Simulation summary

With PBE+D3(BJ), we obtain for FeS4Ta [P-6m2] (+3% (0001) biaxial strain) a net spin moment of 0.26 μB/atom.